Task: estimate the DFT-PBE result for TaNbN₂ in No. 187.
Answer: near-Fermi-level density of states (DOS, window half-width ≈ 0.4 eV) 0.095 states/eV per atom

Q: What does DFT-PBE give for Hf₂Zr₂H₇O in No. 6 (2/2 superlattice)?
A: The calculated E_gap is 0.0 eV.

Q: What does DFT (LDA) give for Re2Mo2S2Se5Te in P3m1 (2 + 2 superlattice)?
A: The calculated E_gap is 0.0 eV.

Q: What does DFT-PBEsol give for Pt2NiPdSi2 in P-4m2 (2 + 2 superlattice)?
A: The calculated E_gap is 0.0 eV.

Q: What does DFT-PBEsol give for CsRbCu2S4 in Amm2 (3 + 3 superlattice)?
A: The average electron effective mass is 1.31 mₑ.

Q: What does SevenNet-l3i5 (machine-learned potential) give for Co2NiCu in P2/m?
A: The VRH shear modulus G is 77.79 GPa, the isotropic Young's modulus in the Voigt–Reuss–Hill (VRH) scheme is 206.5 GPa, the polycrystalline Poisson's ratio ν (Hill average) is 0.328, the longitudinal wave speed cL in a polycrystal is 5.827 km/s, the transverse sound velocity vt of the polycrystalline aggregate is 2.951 km/s and the Debye temperature from elastic wave velocities is 440.7 K.

Q: What does MACE-MPA-0 (machine-learned potential) give for Mn₃Sn in No. 194?
A: The ΔHf is 0.1 eV/atom.

Task: estimate the revPBE result for AlGaP2 in P-4m2 (2 + 2 superlattice).
Answer: orientationally averaged effective hole mass (harmonic average) 0.282 mₑ